QSGW with the vertex gives Bi1 Ca2 O6 Sc1 (space group P2_1/c, No. 14) a vertex-corrected QSGW band gap of 5.31 eV and an Eg^dir (QSGW + vertex) of 5.48 eV.
r2SCAN+rVV10 predicts that ordered HgTe0.8S0.2 (space group I-4, No. 82) has a modulus of elasticity in shear of 13 GPa and a tensile modulus of 36 GPa.
HSE06 gives Ba1 Ce2 Eu1 O6 (space group Pmn2_1, No. 31) a cell volume per atom of 16 Å^3/atom.
HSE06 predicts that Cu1 I1 In2 Se3 (space group Cm, No. 8) has a calculated minimum vertical gap between the valence and conduction bands of 1.25 eV and a calculated fundamental gap including spin–orbit effects of 1.18 eV.